First-principles data

Cr3Si-type triniobium aluminide by optB88-vdW -> spin moment of Nb 0.00 μB